Computed values

1. hydroxylated m-ZrO<sub>2</sub>(-111) slab with 4.5 bridge-bonded OH per nm² of surface, surface Zr atom (bonded to 6 O, and to N of the adsorbate; 1.6 Å below the adsorbate-free surface's top heavy atom) beside intact adsorbed 1,2,4-triazole, adsorbate coverage of 0.75 per nm²: r2SCAN ΔSCF on r2SCAN+rVV10 geometries (remark: its lab check passed, but had no case like this; less sure for a transition metal in a compound) Zr 3d5/2 CLS relative to the substrate component -0.22 eV, Zr 3d5/2 XPS shift due to initial-state effects, measured from the substrate's own peak -0.33 eV, ΔBE_final(Zr 3d5/2) vs. substrate peak 0.11 eV